First-principles data

Crystal & Symmetry & Functional & Remark & ΔH$_{f}$ [eV/atom] & lab value \\
\hline
orthorhombic NbVWSi$_{6}$ & Fmm2 & DFT-HSE06 & doubtful: it includes the strain energy of another functional's geometry & -0.4 & - \\
rhombohedral Pb$_{3}$HgSnS$_{5}$ & R3m & r2SCAN-L & - & -0.5 & - \\
trigonal Lu$_{5}$YO$_{9}$ & P31m & DFT-HSE06 & - & -3.6 & - \\
rhombohedral GePb$_{9}$ & R3m & DFT-PBEsol & - & 0.3 & - \\
Mg2YSi2 & P4/mmm & DFT-PBEsol & - & -0.4 & - \\
La2RhAu & Amm2 & DFT-HSE06 & doubtful: it includes the strain energy of another functional's geometry & -0.9 & - \\
monoclinic ZnAu$_{2}$F$_{8}$ & C2/m & BEEF-vdW & - & -1.5 & - \\
monoclinic ordered Cd$_{0.2}$Mg$_{0.4}$Zn$_{0.4}$S$_{0.2}$Te$_{0.8}$ & Cm & DFT (LDA) & doubtful: it includes the strain energy of another functional's geometry & -0.6 & - \\
rhombohedral ordered Ba$_{0.5}$Sr$_{0.5}$Te & R3m & DFT-PBEsol & - & -1.7 & - \\
orthorhombic ordered YIn$_{0.5}$Ga$_{0.5}$ & Amm2 & PET-OMAD-S (machine-learned potential) & - & -0.6 & - \\
tetragonal TiZn$_{2}$Sb & P4/mmm & DFT-r2SCAN & - & -0.1 & - \\
rhombohedral NaRhS$_{2}$ & R-3m & DFT-HSE06 & - & -0.7 & - \\
Au2CoSnS4 & I-42m & DFT-r2SCAN & - & -0.1 & - \\
MoSi2-type AlAu$_{2}$ & I4/mmm & SCAN+rVV10 & - & -0.5 & AlAu2 (γ): formation enthalpy = -104.7 kJ/mol \\
Sc2H2IBr3 & P3m1 & rVV10 & - & -1.5 & - \\
orthorhombic Nb$_{4}$N$_{3}$ & Cmmm & DFT-PBEsol & - & -1.1 & - \\
Hg3ZnSeTe3 & R3m & DFT-r2SCAN & - & -0.3 & - \\
cubic monocalcium aluminate (CaAl$_{2}$O$_{4}$) & Fd-3m & MS0 & - & -3.1 & CaAl2O4 (monoclinic, P21/c): formation enthalpy = -2323 kJ/mol, or -3.439 eV/atom \\
tetragonal Ti$_{5}$Fe & P4/mmm & RPA@PBEsol & doubtful: it includes the strain energy of another functional's geometry & -0.1 & - \\
Si6CSn5 & C2 & DFT-r2SCAN & - & 0.3 & - \\
triclinic CsSnTe$_{2}$S & P1 & rev-vdW-DF2 & doubtful: it includes the strain energy of another functional's geometry & -0.6 & - \\
orthorhombic NbW$_{2}$RuC$_{4}$ & Cmm2 & DFT-HSE06 & - & -0.1 & - \\
triclinic manganese hexafluorotitanate (MnTiF$_{6}$) & P-1 & MS1 & doubtful: it includes the strain energy of another functional's geometry & -3.1 & - \\
monoclinic ordered In$_{0.25}$Al$_{0.5}$Ga$_{0.25}$As$_{0.5}$Sb$_{0.5}$ & Pm & DFT-r2SCAN & - & -0.4 & - \\
Ca4Fe & Pm-3m & PET-OMat-S (machine-learned potential) & - & 0.3 & - \\
cubic Mg$_{6}$Ga$_{2}$N & Fm-3m & DFT-HSE06 & - & -0.3 & - \\
hexagonal Hf$_{4}$InC$_{2}$Se & P-6m2 & DFT-PBEsol & - & -1.0 & - \\
Ti3MoGe2 & P-3m1 & SCAN+rVV10 & doubtful: it includes the strain energy of another functional's geometry & -0.6 & - \\
tetragonal sodium bismuth titanate (NaBiTi$_{2}$O$_{6}$) & P4mm & MACE-MPA-0+D3(BJ) (machine-learned potential) & - & -2.6 & - \\
rhombohedral HgIn$_{4}$P$_{4}$S & R3m & DFT-r2SCAN & - & -0.4 & - \\
SrCaS2 & R-3m & PET-MAD-S 1.6 (machine-learned potential) & - & -2.5 & - \\
rhombohedral CaTl$_{2}$O$_{2}$ & R-3m & DFT (LDA) & - & -1.8 & - \\